## monoclinic ZrSe3 (P21/m, No. 11), +1.6% uniaxial strain along [001], other dimensions held
HSE06+D3 results
calculated minimum direct energy gap: 1.356 eV
E(ε) − E(0): 0.398 meV/atom
uniaxial stress (+ tensile, − compressive): 0.397 GPa

## monoclinic NaLiMgZrSe4 (P2/m, No. 10), -1% uniaxial strain along [100]
HSE06 results
calculated minimum direct energy gap: 1.298 eV
m_h* (harmonic average over directions): 0.457 mₑ
E(ε) − E(0): 0.579 meV/atom
uniaxial stress (+ tensile, − compressive): -0.827 GPa

## cubic Na3AuTe2 (I4132, No. 214), +3.6% uniaxial strain along [111]
PBEsol results
calculated minimum direct energy gap: 2.024 eV

## monoclinic AsNS2F6 (C2/m, No. 12), at 4 GPa
HSE06+D3 results
calculated minimum direct energy gap: 3.205 eV

## monoclinic ordered WS1.5Se0.5 (Cm, No. 8), +1.2% biaxial strain in the (100) plane
HSE06@PBE results
calculated minimum direct energy gap: 2.038 eV

## monoclinic H2CdF4 (C2/m, No. 12)
rev-vdW-DF2 results
calculated minimum direct energy gap: 4.200 eV

## triclinic RbB3S5 (P1, No. 1)
BLYP+D3(BJ) results
calculated minimum direct energy gap: 2.614 eV

## HfTi7O16 (P1), +2% uniaxial strain along [001]
evGW0@r²SCAN results
calculated minimum direct energy gap: 4.239 eV

## Ga3Al3P4N2 (P3m1), -3.6% biaxial strain in the (11-20) plane
PBE0 results
calculated minimum direct energy gap: 1.374 eV
E(ε) − E(0): 34.45 meV/atom
⟨σ_∥⟩ (tension positive): -9.189 GPa

## monoclinic C4H8N2S2 (C2/c, No. 15)
r²SCAN+D3(BJ) results
calculated minimum direct energy gap: 4.098 eV

## monoclinic CaMg5Se6 (C2/m, No. 12), +1.6% biaxial strain in the (100) plane, other dimensions held
WC results
calculated minimum direct energy gap: 2.183 eV

## orthorhombic MgSnO3 (Cmcm, No. 63)
EV93 results
calculated minimum direct energy gap: 2.533 eV